crystal; case; functional; remark; log₁₀ of the uptake-rate ratio of TiN(100) to SiO2 at 250 °C
bare TiN(100) surface versus an amorphous SiO2 surface with 4.1 OH per nm²; "initial uptake of MoCl5 after the inhibitor (tert-butyl)(dimethylamino)dimethylsilane (100 Pa; a full layer wherever it stays), precursor gas at 10 Pa"; transition-state theory on r²SCAN+rVV10 (no better than guessing on published processes); "this method missed its lab check on sticking probabilities; first steps on ideal surfaces, not a film's selectivity; one patch of a glass that a learned potential made; the slab has a lower form; this approach missed its lab check on selectivity"; 11.6